Formula & System & Functional & C$_{Q}$(⁸⁷Sr) [MHz] & Spin-up minus spin-down electron count in the atom's Voronoi cell [electrons] \\
\hline
baddeleyite-type hafnium dioxide & nitrogen–strontium defect pair ($\mathrm{N_{O}}$–$\mathrm{Sr_{Hf}}$), charge +2, spin 1/2, on the O site with 3 Hf at a mean 2.08 Å, about C1 symmetry, nucleus: Sr with 7 O at 2.27 to 3.03 Å and 1 N at 2.99 Å, part of the defect, 2.99 Å from the atom with the most spin & r²SCAN on HSE06 geometries & 137 & 0.001 \\